r2SCAN + spin-orbit coupling run on orthorhombic Zn2MgS3 in Imm2 finished: Δ_SO = 0.061 eV, spin-orbit-induced spin splitting in the valence band = 0.00 meV, conduction-electron spin splitting = 0.00 meV
r2SCAN run on tetragonal ZnIrHf2 in P4/mmm finished: ⟨q_Bader⟩(Hf) = 1.50 e, ⟨q_Bader⟩(Ir) = -1.99 e, ⟨q_Bader⟩(Zn) = -1.00 e
r2SCAN run on SrMg3In2 in C2/m finished: G = 19.6 GPa, elastic modulus (E) = 49.9 GPa, Poisson ratio (ν) = 0.27, density ρ = 3.93 g/cc, inverse volume compressibility = 36.4 GPa, Ranganathan–Ostoja-Starzewski anisotropy index = 1.0
r2SCAN+rVV10 run on orthorhombic BiLi2K in Pmmn finished: formation energy per atom = -0.60 eV/atom